[PW6B95-D3(BJ) on a saddle from the learned potential OrbMol-v2] gas-phase oxidative-addition pathway from Ni(CO)3 + HCl to NiHCl(CO)3 (remark: not checked against measurements; DFT didn't confirm this saddle): transition-state electronic energy relative to the separated reactants (singlet path) = 64.0 kJ/mol
[optB88-vdW//PBE0-D3(BJ)] the gas-phase reaction SiH3OCH3 → SiH2OCH3 + H (remark: not checked against measurements): reaction enthalpy at 298 K = 373.8 kJ/mol
[HSE06 + Boltzmann transport with a constant mean free path] Ni12P5 in I4/m, r2SCAN structure (remark: the same calculation in r2SCAN missed its lab check): apparent carrier density from the size of the mean Hall coefficient at 295 K = 31.1 ×10²² cm⁻³, Hall mobility at 295 K per nm of mean free path = 0.121 cm²/(V s)
[r²SCAN on r²SCAN+rVV10 geometries] Mo(110) with one threefold-site O atom per two top-layer Mo atoms (2×1 periodicity), Co atom (bonded to 7 C) of intact adsorbed CoCp(CO)2, adsorption density 0.89 nm⁻²: Bader charge of Co (ground state) = 0.63 e, Bader charge of Co (with the core hole, counting its charge) = 0.46 e, adsorbate's gain of Bader electrons with the core hole (which overstates the charge transfer) = 1.00
[r2SCAN] diffusion of the interstitial C along the Σ5 (310)[001] symmetric tilt grain boundary in CsCl-type RhAl (remark: not checked against measurements): migration barrier (along [001]) = 0.67 eV, migration barrier (along [1-30]) = 2.12 eV, migration barrier in the easiest direction minus the bulk's = 0.11 eV, migration barrier in the easiest direction minus the bulk's, plus the segregation energy = -2.86 eV
[BEEF-vdW on rescaled rev-vdW-DF2 geometries] subsurface O_i in Rh(111), energetically most favourable site up to 2.15 Å into the slab, at 1.8 O atoms per square nanometre (remark: the same calculation in rev-vdW-DF2 missed its lab check on pure metals): absorption energy (O taken from gaseous H2O minus H2, negative if exothermic) = 3.09 eV, energy relative to O on the surface = 2.73 eV
[optB88-vdW//rev-vdW-DF2] an adlayer of CH3C on Ni/Si-terminated NiSi(010) (axes b < a < c), 1.16 nm² cell (remark: not checked against measurements; the surface itself rearranges; at best metastable in rev-vdW-DF2): mean formation energy per adsorbate (9.5 per nm², against CH4(g) and H2(g)) = 2.23 eV
[a collision-limit estimate on r²SCAN-D4//PBE0-D3(BJ)] gas-phase reaction MgCp(NH2) → MgCp + NH2 (remark: not checked against measurements): log10 of an upper bound on the high-pressure rate constant in s⁻¹ (200 °C) = -19.8, log10 of an upper bound on the high-pressure rate constant in s⁻¹ (300 °C) = -13.5, log10 of an upper bound on the high-pressure rate constant in s⁻¹ (400 °C) = -9.1
[scalar-relativistic ωB97M-V] single gas-phase pair of neutral Mn and Nb atoms, for the lowest-energy unrestricted determinant found (remark: unlike r2SCAN's): net number of unpaired spins (0.4 Å apart) = 0.00
[transition-state theory on r²SCAN+rVV10] clean Ru(0001), reaction RuCp2 → C10H9Ru* + H* (by C-H scission; RuCp2 = bis(cyclopentadienyl)ruthenium) at a full inhibitor layer of aniline (bound by aniline → C6H6N* + ½ H2; 1.9 per nm²), less one molecule per cell,, in-plane cell area 1.57 nm², pressure of the gas 10 Pa (remark: not checked against measurements; with estimated vibrations): Arrhenius activation energy of the reaction from the adsorbed state (250 °C) = 0.79 eV, log10 of the prefactor of the reaction from the adsorbed state in s⁻¹ (250 °C) = 13.1, log10 of the rate constant of the reaction from the adsorbed state in s⁻¹ (250 °C) = 5.5, log10 of the reverse rate constant in s⁻¹ (250 °C) = 7.7, log10 of the reaction probability per collision (250 °C) = 0.0
[ωB97M-V//ωB97X-D3(BJ)] gaseous MnF4, name: manganese tetrafluoride: Mn 3d share of the orbital emptied by vertical ionization = 51 %, F 2p share of the orbital emptied by vertical ionization = 47 %, root-mean-square radius of the orbital emptied by vertical ionization = 1.3 Å
[transition-state theory on r²SCAN+rVV10] amorphous HfO2 with 6.7×10¹⁴ OH/cm², reaction O-H* + Ta(NMe2)5 → O-Ta(NMe2)4* + HNMe2 (Ta(NMe2)5 = pentakis(dimethylamido)tantalum), in-plane cell area 1.19 nm², pressure of the gas 10 Pa (remark: this method missed its lab check on sticking probabilities; a lower, reacted state exists; an upper limit; no saddle was found; one patch of a glass that a learned potential made): log10 of the net rate per site in s⁻¹, ignoring competing reactions (150 °C) = 4.1, log10 of the net rate per site in s⁻¹, ignoring competing reactions (250 °C) = 4.1, log10 of the net rate per site in s⁻¹, ignoring competing reactions (350 °C) = 4.0, log10 of the net rate per site in s⁻¹, ignoring competing reactions (450 °C) = 4.0
[HSE06-D3(BJ)//r²SCAN+rVV10] β-Si3N4(0001) surface with 6.0 NH2/nm² and 6.0 NH/nm², reaction N-H* + Ta(NMe2)5 → N-Ta(NMe2)4* + HNMe2 (first ligand exchange), in-plane supercell area 1.50 nm² (remark: not checked against measurements): adsorption energy before reaction (negative if bound) = -0.80 eV, reaction energy (from the separated reactants to the separated products) = -0.42 eV, reaction energy (from the separated reactants to the adsorbed products, before desorption) = 0.31 eV
[r2SCAN] amorphous In-Ga-Zn-O (In:Ga:Zn = 1:1:4), Zn atom (bonded to 4 O; 3.87 Å from the defect) at an O vacancy holding one H (charge +1; as H on metal; the missing O was bonded to 1 Ga and 2 Zn; nearest metals Ga at 1.7 Å, Zn at 1.9 Å, Zn at 2.9 Å, Ga at 3.4 Å and Zn at 3.4 Å) (remark: not checked against measurements; a learned potential made the glass; without the cell's charged background, about 0.2 eV higher per unit of positive charge; with the core hole its sign may differ): initial-state Zn 1s binding-energy shift (relative to its element's mean in the defect-free film) = -0.58 eV, initial-state Zn 1s binding-energy shift (relative to the same atom without the defect) = -0.17 eV
[LDA + Kubo-Greenwood on PBEsol geometries] tungsten monocarbide in P-6m2, randomly distributed C vacancies, mean over directions with stationary atoms, defect-to-lattice-site ratio 5.9:100, or 12% of the carbon positions (remark: not checked against measurements; the extrapolation to zero broadening is over 20% unsure): residual resistivity = 110 μΩ cm, residual resistivity per defect concentration = 19 μΩ cm per % of sites
[RPBE + Boltzmann transport] RhMg2 in I4/mmm (remark: the same calculation in r2SCAN missed its lab check): phonon-limited resistivity at 295 K (along a) = 7.44 μΩ cm, phonon-limited resistivity at 295 K (along c) = 5.38 μΩ cm, phonon-limited resistivity at 295 K (averaged over directions) = 6.60 μΩ cm
[r²SCAN+rVV10] amorphous SiO2 with a surface OH concentration of 4.1 × 10¹⁴ cm⁻², etch step (*O)3SiCl + HCl(g) + H2O(g) → (*O)2SiCl2 + *OH + H2O(g) (HCl breaking the Si-O back bond, with H2O as the proton's relay), four-coordinate Si site, Si-O = 1.60/1.62/1.64 Å and Si-Cl = 2.04 Å in the initial state, 1.64 Å bond dissociates, 1.45 nm² periodic cell (remark: one patch of a glass that a learned potential made; one site of one small amorphous model; the reference surface relaxed to a lower form; the surface is metastable, as it has a lower form): zero-point correction to the activation barrier (from the adsorbed state) = 0.01 eV, zero-point correction to the transition-state energy (relative to the separated reactants) = 0.15 eV, zero-point correction to the co-adsorption energy of both molecules before reaction = 0.14 eV, zero-point correction to the reaction energy (from the separated reactants to the separated products) = 0.09 eV
[PBEsol] wurtzite GaN alloyed with Gd at 16.7% of the cation sites, (0001)-oriented film at +3% biaxial strain, single Ga40Gd8N48 special quasirandom structure, monodomain (remark: not checked against measurements): elastic constant C11 = 237 GPa, elastic constant C12 = 94 GPa, elastic constant C13 = 94 GPa, elastic constant C33 = 237 GPa, elastic constant C44 = 79 GPa
[PBE0-D4//rev-vdW-DF2] solid C22H49N3Si3 (SMILES C[Si](C)(C)N(C(=NC1CCCCC1)N([Si](C)(C)C)[Si](C)(C)C)C1CCCCC1), molecular crystal, space group P-1, 2 formula units per primitive cell (remark: the same calculation in rev-vdW-DF2 missed its lab check on differences between like compounds; melting and decomposition are ignored): log10 of the vapor pressure in Pa (25 °C) = -2.4, log10 of the vapor pressure in Pa (150 °C) = 3.5, log10 of the vapor pressure in Pa (200 °C) = 4.9, log10 of the vapor pressure in Pa (250 °C) = 6.1, sublimation temperature at a vapor pressure of 1 Torr = 386 K
[r2SCAN] amorphous In-Ga-Zn-O (In:Ga:Zn = 1:1:2), O atom (bonded to 3 Ga; 2.56 Å from the defect) at an O vacancy (charge 0; the missing O was bonded to 1 In and 2 Ga; nearest metals Ga at 1.5 Å, Ga at 1.6 Å, In at 2.3 Å, Zn at 3.1 Å and Ga at 3.4 Å) (remark: such values missed their lab check; a learned potential made the glass): quadrupole coupling C_Q of ¹⁷O = 6.01 MHz, field-gradient asymmetry η = 0.22
[r2SCAN] a-InGaZnO4, Ga atom (bonded to 5 O at 1.84 to 2.15 Å), quenched structure 7, no defects (remark: such values missed their lab check; a learned potential made the glass): quadrupole coupling C_Q of ⁷¹Ga = 13.4 MHz, field-gradient asymmetry η = 0.45
[PBE0-D3(BJ)//ωB97X-D3(BJ)] gas-phase dissociation toluene → Ph + CH3 (remark: not checked against measurements): bond dissociation energy at 0 K = 4.30 eV
[PBE0-D3(BJ)//ωB97X-D3(BJ)] the gas-phase dissociative ionization e⁻ + BaI2 → BaI + I⁺ + 2 e⁻ (remark: not checked against measurements): thermochemical threshold energy at 0 K = 14.12 eV
[PBEsol + Boltzmann transport with a constant mean free path] CsCl-type PdMg in Pm-3m, r2SCAN-relaxed structure (remark: the same calculation in r2SCAN missed its lab check; the lattice has imaginary phonons at 295 K in one or more functionals): apparent carrier density from the size of the mean Hall coefficient at 295 K = 10.7 ×10²² cm⁻³, Hall mobility at 295 K per nm of mean free path = 0.729 cm²/(V s)